Computed values

At the PBEsol level, the (101) surface of MnCo5 (space group P4/mmm) (4.7 Å film) shows an E_vac − E_F of 4.67 eV.
At the PBEsol level, the (100) face of Y4Ga2O (space group I4/mmm) (11.2 Å film) shows an E_vac − E_F of 3.01 eV.